Calculations on HfN/10 ML AlN/GaN under −2% strain with In in channel plane 2 with LDA (remark: planes in order from the GaN) yield a minimum rumpling of a nitride plane of 0.57 Å, a 2DEG depth of 3.40 Å and a subband splitting ΔE of 1.10 eV.
Calculations on +0%-strained GaN heterostructure with nitride monolayers ordered Al–Ga–Al–Al–Al–Al, a top layer of TiN and indium in plane 2 of the channel with LDA (remark: planes in order from the GaN) yield a minimum rumpling of a nitride plane of 0.56 Å.